Simulation summary

At the r²SCAN+rVV10 level, non-crystalline Ge16As18P7Se59 (at.%) (remark: a learned potential made the glass; this method failed its lab check; its conductivities tend to be low) shows a 100 K thermal conductivity by the Allen-Feldman (AF) method of 0.130 W/(m·K), a 150 K thermal conductivity by the Allen-Feldman (AF) method of 0.139 W/(m·K), a 200 K thermal conductivity by the Allen-Feldman (AF) method of 0.143 W/(m·K), a 250 K thermal conductivity by the Allen-Feldman (AF) method of 0.145 W/(m·K), a 400 K thermal conductivity by the Allen-Feldman (AF) method of 0.147 W/(m·K) and a 500 K thermal conductivity by the Allen-Feldman (AF) method of 0.148 W/(m·K).
According to r²SCAN+rVV10, non-crystalline ZrO2–TiO2 (95 mol% ZrO2, 5 mol% TiO2) (remark: a learned potential made the glass; this method failed its lab check; its conductivities tend to be low) has a 600 K thermal conductivity by the Allen-Feldman (AF) method of 1.28 W/(m·K).